diamond cubic Si (space group Fd-3m), Cu on Si's site, charge +1, spin 1, about C3v symmetry, nucleus: Si with 4 Si at 2.35 to 2.36 Å, 3.85 Å from the atom with the most spin, mean of 6 alike | r2SCAN on HSE06 geometries (remark: the ground state is unsure; the isotropic part lacks core polarization) | isotropic ²⁹Si hyperfine coupling a -5.25 MHz | axial ²⁹Si hyperfine coupling b (A∥ = a + 2b) -2.11 MHz
α-quartz SiO2 (space group P3221, #154), O-site Se, charge -1, spin 1/2, about C1 symmetry, nucleus: Si with 3 O at 1.67 to 1.69 Å and 1 Se at 2.43 Å, with the most spin | hybrid DFT (HSE06) (remark: this charge is never the stable one; the isotropic part lacks core polarization) | isotropic ²⁹Si hyperfine coupling a -1056 MHz | axial ²⁹Si hyperfine coupling b (A∥ = a + 2b) -38.3 MHz
4H-SiC (space group P63mc), interstitial Ti, 4H polytype, charge +1, spin 3/2, about C3v symmetry, nucleus: Si with 4 C at 1.79 to 1.98 Å and 1 Ti at 2.22 Å, 2.22 Å from the atom with the most spin, mean of 3 alike | PBEsol on HSE06 geometries (remark: the isotropic part lacks core polarization) | isotropic ²⁹Si hyperfine coupling a -9.09 MHz | axial ²⁹Si hyperfine coupling b (A∥ = a + 2b) -1.87 MHz
beta-Si3N4 (space group P63/m, #176), C-B pair (C_{N}–B_{Si}), charge +1, spin 1/2, on the N site with 3 Si at a mean 1.73 Å, about C1 symmetry, nucleus: Si with 3 N at 1.72 to 1.73 Å and 1 C at 1.88 Å, 1.88 Å from the atom with the most spin | DD-PBE0 on HSE06 geometries (remark: the isotropic part lacks core polarization) | isotropic ²⁹Si hyperfine coupling a 36.2 MHz | axial ²⁹Si hyperfine coupling b (A∥ = a + 2b) -2.33 MHz